Formula, Symmetry, Theory, Result
tetragonal Ag₂ZnGeTe₄, I-42m, PBEsol+D3(BJ), density of states within about 0.2 eV of the Fermi energy 0.128 states/eV per atom
rhombohedral Sr₃Bi₂O₈, R-3m, MS-B86bl, heat of formation -1.63 eV atom⁻¹
orthorhombic PdSb₂ (palladium diantimonide), Pnnm, PET-MAD-S 1.6 (machine-learned potential), lowest Γ-point phonon frequency excluding acoustic modes (imaginary reported as negative) 65.68 cm-1
tetragonal Y₅Te, P4/mmm, PET-OMat-S (machine-learned potential), modulus of rigidity (Hill average) 20.65 GPa; Hill-averaged Young's modulus 53.29 GPa; elastic stiffness coefficient c11 79.50 GPa; elastic stiffness coefficient c12 22.89 GPa; elastic stiffness coefficient c13 35.66 GPa; elastic stiffness coefficient c33 44.10 GPa